Q: What does DFT (PBEsol) give for Ce_W in Ba₃O₉W₂ (space group No. 167) (1 in 4)?
A: The net spin moment of the cell is 2 μB and the largest spin moment on one atom is 0.355 μB.